formula  space group  case  theory  result
LuSBr  Pmmn  P replacing S, 1 in 8  r2SCAN+D3(BJ)  net magnetic moment of the simulation cell (spin only) 1 μ_B
In4AlN5  Cm  neutral In-site vacancy (site 2 of 4), 30-atom cell  r2SCAN+D3(BJ)-ATM  net magnetic moment of the simulation cell (spin only) 3 μ_B; highest spin magnetic moment among all atomic sites 0.701 μ_B
NaSnGaF6  P312  neutral Cu interstitial, 27-atom cell  TASK  net magnetic moment of the simulation cell (spin only) 0.999 μ_B; highest spin magnetic moment among all atomic sites 0.438 μ_B
BaIrSbO6  P312  neutral H interstitial, 27-atom cell  DFT-LDA  net magnetic moment of the simulation cell (spin only) 5.003 μ_B; highest spin magnetic moment among all atomic sites 0.998 μ_B